## tetragonal CsTlAgF6 (space group I-4m2)
r2SCAN results
volume: 19.4 Å³ per atom

## orthorhombic LuOI (space group Pmmn)
r²SCAN+rVV10 results
ρ_calc: 6.95 g/cc
E_compound − E_competing phases: 58 meV per atom
cohesive energy per atom: 5.86 eV per atom

## tetragonal RbLaTe4 (space group P4/nbm)
r2SCAN results
formation energy per atom: -1.20 eV per atom

## tetragonal ZnFe2Se4 (space group I-42m)
r2SCAN results
volume: 23.6 Å³ per atom